DFT results

Task: estimate the r2SCAN+rVV10, from the Fermi surface result for Sc5Ru3 (P63/mcm).
Answer: average plasma frequency ω_p 2.62 eV

Q: What does r2SCAN+rVV10 give for LuWSe2Br3 (C2)?
A: The magnetization M is 0.00 μB per atom.

In experiments on Ca2Si (Pnma), the band gap is 0.9 eV (298 K, from conductivity slope or optical absorption edge, not stated which).
Q: What does DD-r2SCANH give for orthorhombic Ca2Si (Pnma)?
A: The theoretical band-gap energy is 0.81 eV.

Task: estimate the r2SCAN result for InGa2Se3 (Cm).
Answer: volume per atom 27.4 Å³/atom

Task: estimate the PBEsol, with the gap widened to HSE06's result for rock-salt TlCl (Fm-3m) (carriers: electrons).
Answer: high-frequency dielectric constant with the band gap corrected to the HSE06 value 4.1 and static permittivity ε_s (HSE06-corrected band gap) 20.1

Task: estimate the r2SCAN result for Ca2ScAsO6 (C2/m).
Answer: crystallographic density D_x 4.38 g cm⁻³, E_hull (compound itself excluded from the hull) 46 meV per atom and atomization energy per atom 5.68 eV atom⁻¹

Task: estimate the r2SCAN+D4 result for Bi3O2S2Cl (I4mm).
Answer: smallest principal effective mass of holes 0.10 m0 and vertical energy spacing from the valence band edge to the next band below 0.72 eV

Task: estimate the the Wannier-Mott model (on r2SCAN's masses and permittivity) result for RbAuO (I4/mmm).
Answer: Wannier exciton Bohr radius a_X 4.6 Å and exciton binding energy in the hydrogenic Wannier model 0.437 eV